{"formula": "AlH(Me-amd) on Ru(0001)", "case": "Me-amd: N,N'-dimethylacetamidinate", "xc": "rev-vdW-DF2", "minimum bond length from adsorbed-species aluminum to surface ruthenium [Å]": 2.48, "minimum bond length from adsorbed-species hydrogen to surface ruthenium [Å]": 1.70, "internal Al-N bond length of the adsorbate [Å]": 1.93, "maximum C-N bond length within the adsorbate [Å]": 1.45, "internal Al-C bond length of the adsorbate [Å]": 2.34, "d(C–C) in the adsorbate [Å]": 1.49}